We ran r2SCAN on a •C≡Si3 center with F added close to the SiO₂/4H-SiC{0001} interface of model 3 (in the 4H-SiC, 0.9 Å away from interface 2 with SiO₂, C face (000-1)) (remark: one site in one model; the site was built around H, so may be tight; a lower structure may be missing; not checked against measurements) and found that its passivation reaction energy (negative if exothermic) exchanging atoms with F2 molecules (Fermi level at mid-gap of 4H-SiC) is -2.58 eV and its passivation reaction energy (negative if exothermic) from HF, releasing 1/2 H2 (Fermi level at mid-gap of 4H-SiC) is 0.23 eV.

We ran r2SCAN on Al_Ga with added F near the a-HfO₂/a-InGaZnO₄ interface (depth in a-InGaZnO₄ = 6.4 Å, relative to interface 1) (remark: one site in one model; not checked against measurements) and found that its passivation reaction energy (negative if exothermic) exchanging atoms with F2 molecules (Fermi level at mid-gap of amorphous InGaZnO4) is -2.07 eV and its passivation reaction energy (negative if exothermic) from HF, releasing 1/2 H2 (Fermi level at mid-gap of amorphous InGaZnO4) is 0.75 eV.

We ran HISS on a complex of added F and an N dangling bond (two Si nearest neighbors) in the vicinity of the Si₃N₄/Si(001) interface (depth in a-Si₃N₄ = 4.1 Å, relative to interface 2) (remark: one site in one model; the site was built around H, so may be tight; a lower structure may be missing; not checked against measurements) and found that its passivation reaction energy (negative if exothermic) exchanging atoms with F2 molecules (Fermi level at mid-gap of Si) is -0.21 eV and its passivation reaction energy (negative if exothermic) from HF, releasing 1/2 H2 (Fermi level at mid-gap of Si) is 2.83 eV.

We ran r2SCAN on a Ge dangling bond (backed by three O) with added F near the interface of GeO2 on Ge(110) (2.0 Å into the amorphous GeO2 from interface 2) (remark: one site in one model; the site was built around H, so may be tight; a lower structure may be missing; not checked against measurements) and found that its passivation reaction energy (negative if exothermic) exchanging atoms with F2 molecules (Fermi level at mid-gap of Ge) is -4.26 eV and its passivation reaction energy (negative if exothermic) from HF, releasing 1/2 H2 (Fermi level at mid-gap of Ge) is -1.45 eV.

We ran HISS on a Si dangling bond (backed by three O) with added F near the interface of SiO2 on Si(110) (model 2) (3.5 Å into the amorphous SiO2 from interface 1) (remark: one site in one model; the site was built around H, so may be tight; a lower structure may be missing; not checked against measurements) and found that its passivation reaction energy (negative if exothermic) exchanging atoms with F2 molecules (Fermi level at mid-gap of Si) is -5.93 eV and its passivation reaction energy (negative if exothermic) from HF, releasing 1/2 H2 (Fermi level at mid-gap of Si) is -2.89 eV.

We ran HISS on an O vacancy with added F near the interface of Al-doped HfO₂/SiO₂ on Si(001) (0.5 Å into the amorphous SiO2 from interface 2, the first interface of SiO2 with HfO2) (remark: one site in one model; the passivant doesn't stay bonded at the defect; not checked against measurements) and found that its passivation reaction energy (negative if exothermic) exchanging atoms with F2 molecules (Fermi level at mid-gap of Si) is -4.55 eV and its passivation reaction energy (negative if exothermic) from HF, releasing 1/2 H2 (Fermi level at mid-gap of Si) is -1.51 eV.

When defect complex of an oxygen vacancy and an added fluorine atom near the a-Al₂O₃/a-SiO₂ heterointerface (depth in a-Al₂O₃ = 1.2 Å, relative to interface 2) is calculated with HISS (remark: one site in one model; a lower structure may be missing; not checked against measurements), the passivation reaction energy (negative if exothermic) exchanging atoms with F2 molecules (Fermi level at mid-gap of amorphous Al2O3) is -4.55 eV and the passivation reaction energy (negative if exothermic) from HF, releasing 1/2 H2 (Fermi level at mid-gap of amorphous Al2O3) is -1.51 eV.

When an O vacancy with added 2 F near the interface of Al2O3 on 4H-SiC(0001) (0.8 Å into the amorphous Al2O3 from interface 1, the Si face, (0001), of 4H-SiC against Al2O3) is calculated with HSE06 (remark: one site in one model; includes a wider rearrangement of the stack; not checked against measurements), the passivation reaction energy (negative if exothermic) exchanging atoms with F2 molecules (Fermi level at mid-gap of 4H-SiC) is -9.19 eV and the passivation reaction energy (negative if exothermic) from 2 HF, releasing H2 (Fermi level at mid-gap of 4H-SiC) is -3.38 eV.